{"formula": "orthorhombic BaO12Sr3Ti4", "sg": "No. 38", "xc": "SG4", "remark": "doubtful", "orientationally averaged effective hole mass (harmonic average) [mₑ]": 1.166}
{"formula": "NaAlSiSe4", "sg": "I-4", "xc": "vdW-DF2", "orientationally averaged effective hole mass (harmonic average) [mₑ]": 1.559}